Calculated properties

Calculations on tetragonal Sc₂Rh₅B₂Si [P4/mbm, no. 127] with r²SCAN yield a density of electronic states g(E) within roughly 0.4 eV on either side of the Fermi level of 0.251 states/eV per atom.
Calculations on In4Al3N7 [I-4m2] with LDA (remark: doubtful: it includes the strain energy of another functional's geometry) yield a formation energy per atom of -0.78 eV/atom.
Calculations on monoclinic yttrium hafnium nitride (YHf₅N₆) [C2/m, no. 12] with vdW-DF-cx (remark: doubtful: it includes the strain energy of another functional's geometry) yield a formation energy per atom of -2.16 eV/atom.
With r²SCAN, we obtain for neutral interstitial Cu in orthorhombic rubidium copper bromide (Rb₂CuBr₃) [Pnma, no. 62] (48-atom cell) a calculated widest gap in the density of states around EF of 1.290 eV and a calculated highest occupied to lowest unoccupied eigenvalue gap of 0.448 eV.
Calculations on the (0001) face of rhombohedral Nb-V-Sn compound Nb₄VSn₂ [R3̄m, no. 166] (13.1 Å film) with PBEsol+DMFT yield a largest paramagnetic-state d-shell local moment at long times of 0.384 μB, a largest instantaneous d-shell magnetic moment of 1.929 μB and a mass enhancement m*/m of 1.228.
Calculations on a Ga-for-Si substitution (site 2 of 3) in orthorhombic barium silicide (BaSi₆) [Cmcm, no. 63] (1 in 36) with r²SCAN yield a density of electronic states g(E) within roughly 0.4 eV on either side of the Fermi level of 0.300 states/eV per atom.
With r2SCAN+rVV10, we obtain for a P-for-O substitution (site 2 of 2) in orthorhombic calcium magnesium oxide (Ca₂MgO₃) [Immm, no. 71] (1 in 15) a substitution energy of 7.22 eV.
Calculations on monoclinic W₂S₂SeTe [Cm, no. 8] with rev-vdW-DF2 yield a formation energy per atom of -0.61 eV/atom.
With r2SCAN+rVV10, we obtain for neutral H at an interstitial site in monoclinic MnGeCl₄ [C2/m, no. 12] (36-atom cell, from the pure elements) an energy of formation of 1.66 eV.
With GGA-PBEsol, we obtain for orthorhombic Hg₃SSe₂ [Cmc2₁, no. 36] a volume per atom of 27.6 Å3/atom.
With HSEsol, we obtain for the (110) face of tetragonal Mn-Fe-Pd-Ni compound Mn₂Fe₃Pd₃Ni₂ [P4mm, no. 99] (5.7 Å film) (remark: not the ground state) a density of electronic states g(E) within roughly 0.2 eV on either side of the Fermi level of 0.260 states/eV per atom and a maximum spin magnetic moment on a single atom of 4.540 μB.
Calculations on trigonal barium cobalt oxide (Ba₅Co₅O₁₄) [P3̄m1, no. 164] with r²SCAN yield a maximum spin magnetic moment on a single atom of 2.900 μB.